Calculated properties

MgLa3Pt2AuIn2 in Amm2
functional: DFT-HSE06
calculated band gap Eg: 0.00 eV

orthorhombic ZrCuAgSi2 in #22
functional: SCAN
average DOS within approximately ±0.4 eV of the Fermi level: 0.265 states/eV per atom

Ir2In3 in P-3m1, (0001) surface, 16.5 Å film
functional: v2-sregTM
average DOS within approximately ±0.2 eV of the Fermi level: 0.531 states/eV per atom

trigonal ordered Ga3.5Al0.5N3P in #156, Sn-on-P substitution (next to 1 Al and 3 Ga), 1 out of 8
functional: DFT-HSE06
substitution energy: 2.85 eV

tetragonal Hf5Co4Pd in #123, (101) slab, film 9.2 angstroms in thickness
functional: DFT (LDA)
total magnetic moment per atom: 0.11 μB/atom

Ga5AlN5As in P3, In substituting for Ga (site 3 of 3), 20% In
functional: DFT-r2SCAN
median optical excitation energy: 6.394 eV

monoclinic Hf6MoAl in #12, neutral Hf-on-Al antisite defect, cell size N_atoms = 32
functional: DFT-r2SCAN
average DOS within approximately ±0.4 eV of the Fermi level: 1.008 states/eV per atom

orthorhombic BaSr3RhAu in #25
functional: DFT-PBEsol
remark: doubtful: the cell and its end members may not have kept one structure
mixing energy relative to Sr4RhAu and Ba4RhAu in the P4/mmm structure: 3.339 meV/atom